Simulation summary

We ran CCSD(T)//ωB97X-D3(BJ) on the ionizing collision of an electron with a free HfCl(OH) molecule producing Hf(OH) + Cl⁺ + 2e (remark: not checked against measurements; the spin-orbit correction may lower a closed shell slightly too much) and found that its thermochemical threshold energy at 0 K is 18.09 eV.

We ran CCSD(T)//ωB97X-D3(BJ) on the gas-phase DEA pathway from BF2(OH2) to F plus a BF(OH2)⁻ ion consisting of weakly bound subunits (remark: not checked against measurements) and found that its thermochemical threshold energy at 0 K is 2.63 eV.

We ran ωB97M-V//ωB97X-D3(BJ) on the ionizing collision of an electron with a free SbOBr2 molecule producing SbBr2 + O⁺ + 2e (remark: not checked against measurements) and found that its thermochemical threshold energy at 0 K is 16.68 eV.

We ran ωB97M-V//ωB97X-D3(BJ) on the gas-phase dissociative electron attachment e⁻ + As(NMe2)2 → As(NMe2)⁻ + NMe2 (remark: not checked against measurements) and found that its thermochemical threshold energy at 0 K is 1.49 eV.

When the gas-phase dissociative ionization e⁻ + MoCl4(OtBu) → MoCl3(OtBu) + Cl⁺ + 2 e⁻ is calculated with B2GP-PLYP-D3(BJ)//ωB97X-D3(BJ) (remark: not checked against measurements), the thermochemical threshold energy at 0 K is 15.48 eV.

We ran r2SCAN-D4//ωB97X-D3(BJ) on the gas-phase dissociative electron attachment e⁻ + MgCl(SMe) → Mg(SMe) + Cl⁻ (remark: not checked against measurements) and found that its thermochemical threshold energy at 0 K is 1.14 eV.

When the polar dissociation of an isolated OCH3 molecule to HCHO⁺ and H⁻ by electron impact (parent molecule: methoxy radical) is calculated with CCSD(T)//ωB97X-D3(BJ) (remark: not checked against measurements), the thermochemical threshold energy at 0 K is 10.98 eV.

When the gas-phase electron-impact dissociative ionization e + CdI2 → CdI⁺ + I + 2e is calculated with ωB97M-V//ωB97X-D3(BJ) (remark: not checked against measurements), the thermochemical threshold energy at 0 K is 10.91 eV.

We ran CCSD(T)//ωB97X-D3(BJ) on the gas-phase ion-pair formation e⁻ + SiCl2(SMe) → SiCl(SMe)⁺ + Cl⁻ + e⁻ (remark: not checked against measurements) and found that its thermochemical threshold energy at 0 K is 8.04 eV.

When the gas-phase dissociative ionization e⁻ + AlH3(OH2) → AlH3 + H2O⁺ + 2 e⁻ is calculated with r2SCAN-D4//ωB97X-D3(BJ) (remark: not checked against measurements), the thermochemical threshold energy at 0 K is 13.16 eV.

When the gas-phase electron-impact dissociative ionization e + WSF → WS⁺ + F + 2e is calculated with r2SCAN-D4//ωB97X-D3(BJ) (remark: not checked against measurements), the thermochemical threshold energy at 0 K is 13.63 eV.

When Os–Cl bond scission on electron attachment to gas-phase OsCl giving Os⁻ and neutral Cl is calculated with B2GP-PLYP-D3(BJ)//ωB97X-D3(BJ) (remark: not checked against measurements; includes a large, rough spin-orbit shift), the thermochemical threshold energy at 0 K is 2.64 eV.